First-principles data

When the reaction MoCp(CO)2(NO)(g) + 14/5 CH3OH(g) → Mo(s) + 3/5 CpH(g) + 29/5 HCHO(g) + HCN(g) is calculated with r²SCAN+rVV10//rev-vdW-DF2 (remark: this method missed its lab check, putting depositions too far uphill), the electronic reaction energy is 5.76 eV, the reaction free energy with each gas at 1 bar (200 °C) is 2.62 eV, the reaction free energy with each gas at 1 bar (300 °C) is 2.08 eV and the reaction free energy with each gas at 1 bar (400 °C) is 1.54 eV.